Computed values

Formula & Space group & Functional & Remark & ΔE_mix vs. Fm-3m Pb and Fm-3m Al [meV atom⁻¹] \\
\hline
tetragonal Al1 Pb1 & P4/mmm, No. 123 & rSCAN & doubtful: the cell and its end members may not have kept one structure & 347.0 \\